{"compound": "Cu3SbSe4", "space_group": "I-42m", "system": "Ga substituting for Sb, 1 in 4", "method": "HSE06", "ΔE_sub [eV]": -0.61}
{"compound": "KGaH", "space_group": "C2/m", "system": "Cs substituting for K, 1 in 24", "method": "HSE06", "remark": "doubtful: it includes the strain energy of another functional's geometry", "ΔE_sub [eV]": 0.03}
{"compound": "Y2Pd5Si2", "space_group": "P4/mmm", "system": "Bi substituting for Si, 1 in 8", "method": "HSE06", "ΔE_sub [eV]": 1.84}
{"compound": "tetragonal RbNa₂TaSe₄ (rubidium sodium tantalum selenide)", "space_group": "#121", "system": "phosphorus on the selenium site (P_Se), substitution level 1/16", "method": "PBEsol", "remark": "doubtful: the cells may differ in a second way, such as a distortion that only some of them made, so their differences needn't come from the stated change", "ΔE_sub [eV]": 2.44}
{"compound": "GaAl4BP6", "space_group": "P1", "system": "Pb substituting for Al (site 2 of 4), 1 in 8", "method": "MACE-MPA-0 (machine-learned potential)", "ΔE_sub [eV]": 2.04}
{"compound": "rhombohedral Sb₂SnTe₄", "space_group": "#166", "system": "manganese on the tin site (Mn_Sn), substitution level 1/4", "method": "rMS-RPBEl", "remark": "doubtful: it includes the strain energy of another functional's geometry", "ΔE_sub [eV]": -0.03}
{"compound": "Chevrel-phase Mo₃S₄", "system": "chlorine on the sulfur site (Cl_S) (3-fold site), substitution level 1/16", "method": "r²SCAN", "ΔE_sub [eV]": -0.55}
{"compound": "hexagonal BiCs₄Rb₂Sb", "space_group": "#187", "system": "strontium on the cesium site (Sr_Cs) (next to 1 Bi, 4 Cs, 3 Rb and 3 Sb), substitution level 1/16", "method": "PET-OMAD-S+D3(BJ) (machine-learned potential)", "ΔE_sub [eV]": -0.11}
{"compound": "rhombohedral C₃OSc₈", "space_group": "#166", "system": "tantalum on the scandium site (Ta_Sc) (next to 3 C), substitution level 1/16", "method": "r²SCAN", "ΔE_sub [eV]": 0.10}
{"compound": "orthorhombic S₃SeSnTi", "space_group": "#44", "system": "tellurium on the selenium site (Te_Se), substitution level 1/6", "method": "AM05", "remark": "doubtful: it includes the strain energy of another functional's geometry", "ΔE_sub [eV]": 0.45}
{"compound": "orthorhombic strontium scandate", "space_group": "#63", "system": "potassium on the strontium site (K_Sr), substitution level 1/6", "method": "MACE-MPA-0 (machine-learned potential)", "ΔE_sub [eV]": 3.18}
{"compound": "Sn4BiTe5", "space_group": "I4/m", "system": "S substituting for Te (next to 1 Bi and 5 Sn), 1 in 15", "method": "HSE06", "ΔE_sub [eV]": -0.09}
{"compound": "orthorhombic Bi₃S₆Si", "space_group": "#36", "system": "gallium on the silicon site (Ga_Si), substitution level 1/4", "method": "r²SCAN", "ΔE_sub [eV]": -0.83}
{"compound": "FeNbGe2", "space_group": "P4/nmm", "system": "Mo substituting for Nb, 1 in 8", "method": "PET-OMat-S (machine-learned potential)", "ΔE_sub [eV]": 0.88}
{"compound": "beta-NOTa", "space_group": "#14", "system": "zirconium on the tantalum site (Zr_Ta), substitution level 1/8", "method": "PBEsol", "ΔE_sub [eV]": 0.44}
{"compound": "1T-platinum disulfide", "system": "iron on the platinum site (Fe_Pt), substitution level 1/9", "method": "LDA", "remark": "doubtful: it includes the strain energy of another functional's geometry", "ΔE_sub [eV]": 0.10}